(101)-oriented SrMnSb2 surface (P4/nmm, no. 129), 4.1 Å film
functional: HSE
remark: not the ground state
net magnetic moment μ: 1.22 μB per atom

Cd3SbClI2 (Pm, no. 6), substitutional Br on the I site (2-fold site), 1 in 8
functional: PET-OMAD-S (machine-learned potential)
substitution energy: -0.33 eV